DFT results

NbRhIrZn [F-43m] was studied in r2SCAN, where its mean Bader basin volume (Nb) equals 12.1 Å³, its mean Bader basin volume (Rh) equals 16.6 Å³, its mean Bader basin volume (Ir) equals 19.8 Å³ and its mean Bader basin volume (Zn) equals 10.9 Å³.

Mg3Rh2IrIn3 [P-62m] was studied in r2SCAN, where its mean Bader basin volume (Mg) equals 5.7 Å³, its mean Bader basin volume (Rh) equals 23.7 Å³, its mean Bader basin volume (Ir) equals 30.4 Å³ and its mean Bader basin volume (In) equals 20.7 Å³.

Ca2SbSe [C2/m] was studied in r2SCAN+rVV10, where its mean Bader basin volume (Ca) equals 14.4 Å³, its mean Bader basin volume (Sb) equals 47.2 Å³ and its mean Bader basin volume (Se) equals 37.8 Å³.

Sr2CdAsP [Cmc21] was studied in r2SCAN+rVV10, where its mean Bader basin volume (Sr) equals 20.4 Å³, its mean Bader basin volume (Cd) equals 22.4 Å³, its mean Bader basin volume (As) equals 37.4 Å³ and its mean Bader basin volume (P) equals 37.6 Å³.

Within r2SCAN, PaPuS3 [Pnma] is found to have a mean Bader basin volume (Pa) of 20.4 Å³, a mean Bader basin volume (Pu) of 20.3 Å³ and a mean Bader basin volume (S) of 23.9 Å³.

Within r2SCAN, ZrTi6Sn6 [P6/mmm] is found to have a mean Bader basin volume (Zr) of 17.8 Å³, a mean Bader basin volume (Ti) of 12.7 Å³ and a mean Bader basin volume (Sn) of 28.6 Å³.

BaPtH6 [R-3m] was studied in r2SCAN, where its mean Bader basin volume (Ba) equals 26.2 Å³, its mean Bader basin volume (Pt) equals 21.1 Å³ and its mean Bader basin volume (H) equals 8.0 Å³.

Ba2ScAs2 [Ibam] was studied in r2SCAN+rVV10, where its mean Bader basin volume (Ba) equals 31.0 Å³, its mean Bader basin volume (Sc) equals 12.7 Å³ and its mean Bader basin volume (As) equals 43.0 Å³.

Within r2SCAN, Hf3NbC2As2 [P3m1] is found to have a mean Bader basin volume (Hf) of 12.4 Å³, a mean Bader basin volume (Nb) of 13.0 Å³, a mean Bader basin volume (C) of 14.2 Å³ and a mean Bader basin volume (As) of 22.2 Å³.

Mn2TaO5 [Cmcm] was studied in r2SCAN+U, where its mean Bader basin volume (Mn) equals 9.5 Å³, its mean Bader basin volume (Ta) equals 9.5 Å³ and its mean Bader basin volume (O) equals 14.7 Å³.

MgNi4O8 [R-3m] was studied in r2SCAN+U, where its mean Bader basin volume (Mg) equals 4.8 Å³, its mean Bader basin volume (Ni) equals 7.2 Å³ and its mean Bader basin volume (O) equals 12.7 Å³.

MgMnV4O12 [C2] was studied in r2SCAN+U, where its mean Bader basin volume (Mg) equals 4.8 Å³, its mean Bader basin volume (Mn) equals 9.6 Å³, its mean Bader basin volume (V) equals 7.4 Å³ and its mean Bader basin volume (O) equals 16.5 Å³.

LaRuSbO [P4/nmm] was studied in r2SCAN, where its mean Bader basin volume (La) equals 20.1 Å³, its mean Bader basin volume (Ru) equals 20.2 Å³, its mean Bader basin volume (Sb) equals 26.7 Å³ and its mean Bader basin volume (O) equals 13.8 Å³.

Within r2SCAN, MgCuIn2 [Cmcm] is found to have a mean Bader basin volume (Mg) of 7.9 Å³, a mean Bader basin volume (Cu) of 20.7 Å³ and a mean Bader basin volume (In) of 25.9 Å³.

Rb3CoO3 [P63/m] was studied in r2SCAN+U, where its mean Bader basin volume (Rb) equals 26.9 Å³, its mean Bader basin volume (Co) equals 14.6 Å³ and its mean Bader basin volume (O) equals 19.1 Å³.

KZn(HSO4)(SO4)·2H2O [P1] was studied in r2SCAN, where its mean Bader basin volume (K) equals 20.3 Å³, its mean Bader basin volume (Zn) equals 8.7 Å³, its mean Bader basin volume (H) equals 1.8 Å³, its mean Bader basin volume (S) equals 3.5 Å³ and its mean Bader basin volume (O) equals 16.0 Å³.

Within r2SCAN+rVV10, IrO2H5Cl6 [C2/c] is found to have a mean Bader basin volume (Ir) of 13.5 Å³, a mean Bader basin volume (O) of 16.9 Å³, a mean Bader basin volume (H) of 1.8 Å³ and a mean Bader basin volume (Cl) of 27.2 Å³.

Fe2RhPt [Pmmm] was studied in r2SCAN, where its mean Bader basin volume (Fe) equals 10.0 Å³, its mean Bader basin volume (Rh) equals 15.9 Å³ and its mean Bader basin volume (Pt) equals 18.1 Å³.

Within r2SCAN+rVV10, TlErTe2 [R-3m] is found to have a mean Bader basin volume (Tl) of 31.7 Å³, a mean Bader basin volume (Er) of 17.1 Å³ and a mean Bader basin volume (Te) of 42.5 Å³.

BaSc2O4 [Fd-3m] was studied in r2SCAN, where its mean Bader basin volume (Ba) equals 25.5 Å³, its mean Bader basin volume (Sc) equals 9.0 Å³ and its mean Bader basin volume (O) equals 15.5 Å³.

Within r2SCAN, pyrochlore Bi2Rh2O7 is found to have a mean Bader basin volume (Bi) of 16.1 Å³, a mean Bader basin volume (Rh) of 11.4 Å³ and a mean Bader basin volume (O) of 11.5 Å³.

Within r2SCAN, double perovskite Ba2MgMoO6 is found to have a mean Bader basin volume (Ba) of 21.0 Å³, a mean Bader basin volume (Mg) of 4.7 Å³, a mean Bader basin volume (Mo) of 8.3 Å³ and a mean Bader basin volume (O) of 13.0 Å³.

NaCaPt2P2 [Pmc21] was studied in r2SCAN, where its mean Bader basin volume (Na) equals 9.0 Å³, its mean Bader basin volume (Ca) equals 13.2 Å³, its mean Bader basin volume (Pt) equals 25.9 Å³ and its mean Bader basin volume (P) equals 21.8 Å³.

Within r2SCAN, Ti3Fe20B6 [Fm-3m] is found to have a mean Bader basin volume (Ti) of 9.7 Å³, a mean Bader basin volume (Fe) of 11.3 Å³ and a mean Bader basin volume (B) of 9.0 Å³.